When an Al(La)-H(i) pair in A-La2O3 (charge 0, spin 1/2, about C1 symmetry, nucleus: La with 7 O at 2.33 to 2.76 Å, 6.75 Å from the atom with the most spin) is calculated with HSE (remark: this charge is never the stable one; the cell is far too small for this state; the isotropic part lacks core polarization), the principal ¹³⁹La hyperfine value (smallest in size) is 20.4 MHz, the principal ¹³⁹La hyperfine value (middle in size) is 21.4 MHz and the principal ¹³⁹La hyperfine value (largest in size) is 21.7 MHz.